| compound | case | theory | remark | Bader charge of C (ground state) [e] | Bader charge of C (with the core hole, counting its charge) [e] | adsorbate's gain of Bader electrons with the core hole (which overstates the charge transfer) | range of the initial-state C 1s shifts over the like atoms (highest less lowest) [eV] |
|---|---|---|---|---|---|---|---|
| clean monoclinic HfO2(001) surface | C atom (bonded to 3 H and C; 2.1 Å above the adsorbate-free surface's top heavy atom; one of 2 alike) of intact adsorbed AlEt3, coverage 0.95 per nm² | r2SCAN on r2SCAN+rVV10 geometries | the surface is metastable, as it has a lower form; at best metastable, as a reacted form is lower | 0.04 | -1.08 | 0.12 | 0.16 |